Simulation summary

We ran RPBE on interstitial N at the coincidence interface of B20 CoSi(001) with O-terminated α-quartz SiO2(0001) (one solute atom per 1.54 nm², matched at 8:7 surface cells, rotated by 0°, SiO2 strained by 2.9% and 1.8%) (remark: the same calculation in r2SCAN missed its lab check; an idealized interface, with no sites tried inside the SiO2; the partner has distorted; the host has moments that may be an artifact; the interface was relaxed in a higher electronic state; the conductor would break within itself first; the fracture surfaces are metastable; the bare oxygen-rich face may have a lower form) and found that its solute-induced change in the work of separation per solute atom in the Rice-Wang model, solute on the CoSi side after fracture (negative = embrittling) is -0.33 eV.

We ran HSE06 at r2SCAN's lattice on the O interstitial complexed with the F interstitial in c-silicon (charge -1, Cs symmetry, local vibrational mode: the highest of 2, an asymmetric Si-O-Si stretch) and found that its vibrational wavenumber in the harmonic approximation using a cell with 64 sites and a single k point is 1010 cm-1.

When CrB-type scandium monosilicide (space group #63) (r2SCAN structure, axes c < a < b) is calculated with HSE06, the G/A (ballistic) across (111) is 0.612 ×10¹⁵ S/m².

We ran B2GP-PLYP-D3(BJ)//ωB97X-D3(BJ) on the gas-phase dissociative electron attachment e⁻ + AuMe(PF3) → AuMe⁻ + PF3 (remark: not checked against measurements) and found that its 0 K thermochemical threshold energy is 0.96 eV.

When the (101) face of vanadium trialuminide (VAl3) (space group #139) (outer planes as cut: Al/V/Al/Al at depths of 0.0/0.9/1.7/2.6 Å, axes: 3.8 × 3.8 × 8.3 Å) is calculated with optB88-vdW//rev-vdW-DF2 (remark: not checked against measurements), the γ_surf (at mid-range chemical potentials) is 2.24 J/m^2.

When the reaction EtSH → SEt* + H* (by S-H scission; EtSH = ethanethiol) on bare Mo(110) (1.12 nm² cell) is calculated with RPBE//r2SCAN+rVV10 (remark: r2SCAN+rVV10 missed its lab check on barriers), the activation barrier relative to the adsorbed state is 0.20 eV and the ETS relative to the separated reactants is -0.68 eV.

When aq. H2O2 oxidation of SiH3-GeH3 (Si-Ge bond, SiGe cluster model) (3 further explicit waters, etchant at 1 mol/L, multistep oxidation) is calculated with LC-ωPBE-D3(BJ)/SMD//B3LYP-D4 (remark: this method missed its lab check; in ωB97M-V/SMD it lies below a neighboring minimum, so is no barrier from that side), the relative Gibbs free energy of TS1 (Si-O bond forming and 2 H transfers, 25 °C, separated reactants set to zero) is 101.9 kJ mol⁻¹.

We ran rev-vdW-DF2 on the O adatom on Ru(10-15) at an initial EtCp coverage of 1.8 nm⁻² (1.69 nm² cell) (remark: this method missed its lab check on clean surfaces) and found that its E_form using H2O gas and H2 gas as references is -1.00 eV.

When gaseous Ga(MeCp) (name: (methylcyclopentadienyl)gallium) is calculated with ωB97M-V//ωB97X-D3(BJ), the energy change of the cation on relaxation from the neutral geometry is -0.53 eV.

When gadolinium-doped wurtzite GaN (8.33% of cation sites) ((0001) film at +3% biaxial strain, one quasi-random Ga44Gd4N48 cell) is calculated with r2SCAN (remark: not checked against measurements), the a-axis length is 3.340 angstrom and the c-axis lattice parameter is 5.136 angstrom.

We ran r2SCAN+rVV10 on a surface C atom (bonded to 3 H, and to Cl of the adsorbate; 0.9 Å below the adsorbate-free surface's top heavy atom) beside reacted Cl2 (split into CH3Cl (with CH3 from the slab, with no bond to the surface) and Cl (on Si)) on a-SiO2 with CH3 bonded to surface Si at 4.1 groups/nm² (coverage 0.69 per nm²) (remark: one small patch, and a learned potential made the glass; other products may be lower) and found that its C–H bond length is 1.09 angstrom and its length of the C-Cl bond to the adsorbed species is 1.79 angstrom.

We ran scalar-relativistic PBE0 on a two-atom system of uncharged Te and Ta in free space (lowest electronic state found, relative to the separate atoms) (remark: not checked against measurements; lacks spin-orbit coupling, which matters here) and found that its E_int at R = 1.1 Å is 191.6 eV, its E_int at R = 1.2 Å is 126.7 eV, its E_int at R = 1.3 Å is 83.97 eV, its E_int at R = 1.4 Å is 56.12 eV, its E_int at R = 1.5 Å is 36.56 eV and its E_int at R = 1.6 Å is 23.21 eV.